Simulation summary

At the LDA on r²SCAN+rVV10 geometries level, the TiN/Al0.67Sc0.33N/TiN stack in short circuit ((0001)-oriented wurtzite film, Ti-terminated (111) electrodes) (8 cation planes thick, ordered alloy with zigzag chains of the rarer cation, rock-salt TiN strained to fit the film, single domain, with 1/3 F added for each outermost cation at its top interface, polarized away from the top interface) (remark: not checked against measurements; the electrode is strained by up to 5.6%; an interface reacted; includes any change in the interface's reconstruction) shows an energy change from the stoichiometric interface (relative to F2 at 0 K, uncorrected) of -3.80 eV per F added.